DFT results

ordered Ga₀.₅Al₀.₅N (P3m1) by GGA-PBE → enthalpy of formation -0.93 eV/atom
thorium oxyselenide (P4/nmm) by SevenNet-l3i5 (machine-learned potential) → enthalpy of formation -2.92 eV/atom
Ta₈N₅ (P4/mmm) by r²SCAN+rVV10 (remark: doubtful: it includes the strain energy of another functional's geometry) → enthalpy of formation -1.00 eV/atom
BiSb₃Se₂S₄ (Pm) by MACE-MPA-0 (machine-learned potential) (remark: doubtful: it includes the strain energy of another functional's geometry) → enthalpy of formation -0.26 eV/atom
ScNbGa2 (P4/mmm) by rSCAN (remark: doubtful: it includes the strain energy of another functional's geometry) → enthalpy of formation -0.46 eV/atom
Ca12SiGe3O4 (Pmm2) by SevenNet-0+D3(BJ) (machine-learned potential) → enthalpy of formation -1.68 eV/atom
AlGa3C2O2 (Pm) by r²SCAN+D3(BJ) (remark: doubtful: it includes the strain energy of another functional's geometry) → enthalpy of formation -0.80 eV/atom
CuPt-ordered Ga2AsSb (R3m) by r²SCAN (remark: doubtful: it includes the strain energy of another functional's geometry) → enthalpy of formation -0.30 eV/atom
ordered In₀.₄Ga₀.₆As (Imm2) by GGA-PBE → enthalpy of formation -0.30 eV/atom
ordered SiAs₀.₅P₀.₅, 2D sheet by PET-OMAD-S (machine-learned potential) → enthalpy of formation -0.09 eV/atom
CdHgZnTe₃ (Imm2) by PET-OMat-S (machine-learned potential) → enthalpy of formation -0.35 eV/atom
AgRu (P6̄m2) by r²SCAN (remark: doubtful: it includes the strain energy of another functional's geometry) → enthalpy of formation 0.62 eV/atom
Ba3LaAs2 (Immm) by PET-OMAD-S (machine-learned potential) → enthalpy of formation -0.85 eV/atom
Hf₂SnGeO₈ (Immm) by LDA → enthalpy of formation -2.97 eV/atom
AuCuSn₂ (Pnnm) by GGA-PBE → enthalpy of formation -0.11 eV/atom
Ta₂WCN₂ (Amm2) by r²SCAN → enthalpy of formation -0.90 eV/atom
Cd5S2Se2Te (I-4m2) by SevenNet-0 (machine-learned potential) → enthalpy of formation -0.59 eV/atom
Pb2HfTiO6 (I4/m) by MS2 (remark: doubtful: it includes the strain energy of another functional's geometry) → enthalpy of formation -2.56 eV/atom
In₃BN₄ (P4̄3m) by PET-OMAD-S (machine-learned potential) → enthalpy of formation -0.07 eV/atom
ordered Sc₂In₀.₅Ga₀.₅ (P6̄m2) by MACE-MPA-0 (machine-learned potential) → enthalpy of formation -0.42 eV/atom
iridarsenite (iridium diarsenide) by GGA-PBE (remark: doubtful: it includes the strain energy of another functional's geometry) → enthalpy of formation -0.45 eV/atom
3R-MoSSe (R3m) by r²SCAN+rVV10 (remark: doubtful: it includes the strain energy of another functional's geometry) → enthalpy of formation -0.89 eV/atom
spinel Y₂CdSe₄ by r²SCAN (remark: doubtful: it includes the strain energy of another functional's geometry) → enthalpy of formation -1.79 eV/atom
B₂TaNbO₈ (I4̄m2) by MACE-MPA-0+D3(BJ) (machine-learned potential) → enthalpy of formation -2.80 eV/atom
Au₃AsS₃ (R3c) by revPBE+D3(BJ) (remark: doubtful: it includes the strain energy of another functional's geometry) → enthalpy of formation -0.12 eV/atom
Ni₆Al₂In₇ (R3) by GGA-PBEsol (remark: doubtful: it includes the strain energy of another functional's geometry) → enthalpy of formation -0.25 eV/atom
skippenite (Bi₂Se₂Te) (R3̄m) by LDA (remark: doubtful: it includes the strain energy of another functional's geometry) → enthalpy of formation -0.28 eV/atom [measured: formation enthalpy = -128 kJ/mol]
Ca₆SiGeN₂ (Fm3̄m) by r²SCAN → enthalpy of formation -0.81 eV/atom
BiSb3Te6 (Cm), sheet, 1 layer by SevenNet-l3i5+D3(BJ) (machine-learned potential) → enthalpy of formation -0.08 eV/atom
Pt₁₀Cd₂AsP (I4/mmm) by PET-OMat-S (machine-learned potential) → enthalpy of formation -0.29 eV/atom
monoclinic indium monoselenide (C2/m) by PET-OMat-S+D3(BJ) (machine-learned potential) → enthalpy of formation -0.49 eV/atom [measured: InSe (phase not stated): formation enthalpy = -118 kJ/mol (powder, 298.15 K, uncertainty 13 kJ/mol, auxiliary data not documented, oxygen combustion calorimetry)]
Cd₂HgZn₂S₅ (Cm) by GGA-PBE → enthalpy of formation -0.58 eV/atom